Simulation summary

Crystal; Case; Theory; Remark; Reaction energy from isolated reactants to isolated products [eV]
near-interface trivalent germanium (two Ge back bonds, one O back bond), Al2O3 on Ge(001); 0.9 Å into the Ge from interface 1, the upper (001) face of Ge against Al2O3, total charge 0, reaction: Ge• + HF → Ge-F + H; r2SCAN meta-GGA; "one path at one site in one model; not checked against measurements"; 0.90